Simulation summary

NaAg₃Si₂O₆ [#29], temperature: 300
functional: r2SCAN+rVV10
maximum directional lattice thermal conductivity at room temperature from the Boltzmann transport equation with r2SCAN: 1.55 W/mK
isotropic average of the lattice thermal conductivity tensor at room temperature without isotopic disorder (phonon Boltzmann equation, r2SCAN meta-GGA): 1.14 W/mK
4-phonon to total scattering rate ratio for heat-carrying modes (phonon BTE, r2SCAN, 300 K): 13.4 %
mean free path above which phonons carry half of the heat at room temperature (Boltzmann transport, r²SCAN): 1.7 nm
phononic thermal conductivity κph parallel to the crystallographic a axis at room temperature from the BTE at the r2SCAN level: 0.84 W/mK
lattice thermal conductivity along the b axis at room temperature (BTE, r2SCAN): 1.55 W/mK

HfGeSe₃ [#160]
functional: r2SCAN+rVV10
volumetric mass density: 6.48 g/cm3
energy relative to the most stable decomposition products: 32 meV/atom
cohesive energy of the solid: 4.76 eV atom⁻¹
electronic density of states at the Fermi level N(EF): 0.14 per eV per atom

FeGeO₃F [#38]
functional: r2SCAN+U
formation enthalpy: -1.97 eV atom⁻¹

ZnBe₃Se₄ [#25]
functional: HSE
calculated smallest valence-to-conduction band separation at the same k-point: 3.36 eV
calculated band gap with SOC: 3.26 eV
volumetric mass density: 4.59 g/cm3
energy relative to the most stable decomposition products: 23 meV/atom

FeNiSi4 [P4/mmm]
functional: r²SCAN
logarithmic moment ω_log of the Eliashberg spectral function at the r2SCAN level: 25.1 meV
r2SCAN London penetration depth λL in the clean limit: 44 nm
clean-limit coherence length (r2SCAN): 737 nm
r2SCAN product λ⟨ω²⟩ of EPC constant and mean square phonon frequency: 435 meV²
Jd (clean limit): 7 MA/cm²

Cu₄Ti₁₁S₂₄ [#2], no spin
functional: HSE
calculated smallest valence-to-conduction band separation at the same k-point: 0.66 eV
volumetric mass density: 3.42 g/cm3

Zn₂NI [#61]
functional: HSE
calculated smallest valence-to-conduction band separation at the same k-point: 2.94 eV

PaUTi [C2/m]
functional: r²SCAN
formation enthalpy: -0.04 eV atom⁻¹

FePd₃ [#166]
functional: r²SCAN
volumetric mass density: 10.82 g/cm3
energy relative to the most stable decomposition products: 6 meV/atom
cohesive energy of the solid: 4.39 eV atom⁻¹
electronic density of states at the Fermi level N(EF): 0.48 per eV per atom

RbNaMgSb [P4/nmm]
functional: r2SCAN, from the optical spectrum
free-carrier plasma frequency ωp: 2.47 eV

CdV4O11 [Cmcm], (010) surface
functional: r²SCAN
ionization energy: 8.79 eV

BiHfSbO₄S [#14]
functional: r2SCAN+rVV10
modulus of elasticity in shear: 50 GPa
E: 128 GPa

α-SnSe, (011) surface
functional: r2SCAN+rVV10
surface formation energy: 0.38 J m⁻²

WMoSe₃S [#156]
functional: rev-vdW-DF2
volumetric mass density: 7.65 g/cm3
energy relative to the most stable decomposition products: 22 meV/atom

NaAu₃Ga₄S₈ [#55], gap: own, wavelength: 589, thickness: 500
functional: r2SCAN with independent particles and r2SCANh's gap, at long wavelengths
static refractive index in the independent-particle approximation: 2.40
IPA birefringence Δn(0) in the static limit: 0.242

RbAgCdTe₂ [#62], temperature: 300
functional: HSE06+D3
κL,c (300 K, BTE, HSE06): 0.66 W/mK

Mg₂AgIn [#123]
functional: r²SCAN
compression modulus: 55 GPa

NbBO4 [I41/amd]
functional: r²SCAN
ε_elec from r2SCAN: 5.47

BaMnFeF₇ [#14]
functional: Boltzmann equation in r2SCAN+U
relative contribution of phonon coherences to the lattice thermal conductivity at room temperature (BTE, r2SCAN+U): 47.22 %
r2SCAN+U average phonon linewidth-to-frequency ratio at room temperature: 5.3 %

MgHfS₃ [#148]
functional: r2SCAN+rVV10
atomic volume: 20.6 Å³ per atom

MgCd3Ge2Te3Se3 [R3m]
functional: DD-RSH-CAM with spin-orbit coupling
calculated smallest vertical gap relative to the band gap Eg, both from DD-RSH-CAM: 0.16 eV

La4MgPd [F-43m]
functional: GGA-PBEsol
magnetic moment: 0.00 μB per atom

Co₇Ni₈Ga [#139]
functional: r²SCAN
modulus of elasticity in shear: 64 GPa
E: 174 GPa

NbVO₂ [#166]
functional: r²SCAN
formation enthalpy: -2.19 eV atom⁻¹